Calculated properties

| compound | symmetry | system | functional | result |
|---|---|---|---|---|
| C$_{10}$H$_{24}$P$_2$O$_4$ | C2/m, #12 | - | rVV10 | volumetric mass density 1.208 g/cm³; average nearest-neighbor distance 1.213 angstrom; lattice parameter a 12.27 angstrom; cell length b 8.614 angstrom; length of lattice vector c 8.015 angstrom; lattice parameter β (conventional cell) 118.8 deg |
| Mg3Y4Co2 | P2/m | -0.75% uniaxial strain along [100] | DFT (r2SCAN) | lattice parameter a 7.473 angstrom; cell length b 3.698 angstrom; length of lattice vector c 8.264 angstrom; volumetric mass density 4.223 g/cm³; average nearest-neighbor distance 2.757 angstrom; minimum first-shell distance around Y 2.682 angstrom |